Calculated properties

α-quartz SiO₂ (P3₂21, No. 154), technetium at the silicon position (TcSi), charge 0, spin 1/2, about C2 symmetry, nucleus: Si with 4 O at 1.60 to 1.62 Å, 3.16 Å from the atom with the most spin, mean of 2 alike
functional: PBEsol on HSE06 geometries
remark: the ground state is unsure
site spin magnetisation (Voronoi-cell integration): 0.005 electrons

the reaction Rh(CH2CHCH2)(CO)2* → Rh(CH2CHCH2)(CO)* + CO* on Rh(211) precovered with 7.5 CO per nm², 1.07 nm² cell
functional: optB88-vdW//rev-vdW-DF2
remark: the same calculation in rev-vdW-DF2 missed its lab check on clean surfaces' barriers; it binds differently on the clean surface
transition-state destabilization relative to the clean surface, both energies referenced to the gas (positive = less stable): 2.31 eV

monoclinic HfO₂ (P2₁/c, No. 14), titanium-carbon pair (TiHf–CO), charge +1, spin 1/2, on the O site with 3 Hf at a mean 2.08 Å, about C1 symmetry, nucleus: O with 2 Hf at 2.01 to 2.02 Å and 1 Ti at 2.23 Å, 2.59 Å from the atom with the most spin
functional: DD-PBE0 on HSE06 geometries
remark: this charge is never the stable one; the sign means little, as η is near 1
nuclear quadrupole coupling constant of ¹⁷O: 0.68 MHz

In_2 cluster adsorbed on Ir(111), lowest-energy structure found, unreacted with the surface
functional: RPBE
remark: the same calculation in r2SCAN+rVV10 missed its lab check
energy per atom to break the cluster up completely into isolated adatoms on the surface: -0.01 eV
adatom detachment energy (one atom, final state an isolated adatom): -0.01 eV
average energy per atom needed to remove all atoms of the cluster from the surface to vacuum as free atoms: 2.81 eV